First-principles data

harmonic transition-state theory on r2SCAN+rVV10//rev-vdW-DF2 gives the reaction Si2* → 2 Si* on Co/Si-terminated CoSi(100) (remark: the same calculation in rev-vdW-DF2 missed its lab check on barriers; the saddle has no imaginary mode on a rigid slab; the slab's lower magnetic state isn't used) a lg(k<sub>fwd</sub>/s⁻¹) at 200 °C of 9.0, a lg(k<sub>fwd</sub>/s⁻¹) at 300 °C of 9.7, a lg(k<sub>fwd</sub>/s⁻¹) at 400 °C of 10.1 and a log10 of the reverse reaction rate per site in s⁻¹ at unit coverages and 300 °C of 12.4.
harmonic transition-state theory on rev-vdW-DF2 predicts that the surface reaction CHCCCH<sub>2</sub>CHC_ads → CCHCH<sub>2</sub>CC_ads + CH_ads over Ir(111) (remark: this method missed its lab check on barriers) has a lg(k<sub>fwd</sub>/s⁻¹) at 200 °C of 0.6, a lg(k<sub>fwd</sub>/s⁻¹) at 300 °C of 2.8, a lg(k<sub>fwd</sub>/s⁻¹) at 400 °C of 4.4 and a log10 of the reverse reaction rate per site in s⁻¹ at unit coverages and 300 °C of 0.9.
harmonic transition-state theory on RPBE//rev-vdW-DF2 predicts that the elementary step C2* → 2C* on the (10-11) facet of Ru has a lg(k<sub>fwd</sub>/s⁻¹) at 200 °C of 6.5, a lg(k<sub>fwd</sub>/s⁻¹) at 300 °C of 7.7, a lg(k<sub>fwd</sub>/s⁻¹) at 400 °C of 8.5 and a log10 of the reverse reaction rate per site in s⁻¹ at unit coverages and 300 °C of -5.4.
harmonic transition-state theory on RPBE//rev-vdW-DF2 predicts that the reaction Rh(acac)(cod)* → Rh(CH3C(O)CHC(CH2)O)(cod)* + H* on Rh(111) precovered with 3.8 NH per nm² (1.57 nm² cell, acac: acetylacetonate, cod: 1,5-cyclooctadiene) (remark: the barrier may be too high, as the path starts above the reactants' lowest state; may be too fast, as any rise to the separated fragments isn't counted; the reactant is unbound in this method, so this means little) has a lg(k<sub>fwd</sub>/s⁻¹) at 200 °C of 5.2, a lg(k<sub>fwd</sub>/s⁻¹) at 300 °C of 6.6 and a lg(k<sub>fwd</sub>/s⁻¹) at 400 °C of 7.6.